crystal & symmetry & case & method & remark & net spin moment [μB per atom] & measured \\
\hline
gadolinium oxychloride & #129 & - & LDA & - & 2.3 & - \\
CoRh(11-20) slab & #164 & 7.8 Å film & HISS & - & 1.7 & - \\
LaTiGe & P4/nmm & (100) surface, 4.1 Å film & HSE12s & - & 0.5 & - \\
americium oxychloride(100) slab & #129 & 5.9 Å film & HSE06 & - & 2.0 & - \\
Cu4MnS5(100) slab & #82 & 4.0 Å film & r2SCAN & - & 0.2 & - \\
Os2PuSi2(100) slab & #139 & 4.1 Å film & PBEsol & doubtful & 0.8 & - \\
MnBa3N3(0001) slab & #176 & 5.4 Å film & optPBE-vdW & - & 0.0 & - \\
Sr2CeIrO6 & P21/c & (010) surface, 11.7 Å film & r2SCAN & - & 0.1 & - \\
BiUTe(100) slab & #129 & 8.7 Å film & PBEsol & - & 0.9 & - \\
Nd2CN2O2 & P-3m1 & (10-11) surface, 6.2 Å film & PBEsol & - & 0.9 & - \\
Ni5Fe4(100) slab & #139 & 15.0 Å film & r2SCAN & - & 1.7 & - \\
rutile chromium dioxide & #136 & - & r2SCAN & - & 0.7 & saturation moment per atom 0.67 μB (rutile, 0 K) \\
CrLiRb2I6(10-10) slab & #164 & 6.8 Å film & PBEsol & - & 0.3 & - \\
RhCoRu & #25 & - & r2SCAN & - & 0.8 & - \\
orthorhombic YFeO3 & Pnma & (001) surface, 7.7 Å film & HSE06 & doubtful: the run may have ended in a false, metastable or unconverged electronic or spin state & 0.7 & - \\
CdAlNi12Mn2 & #139 & - & r2SCAN & - & 0.8 & - \\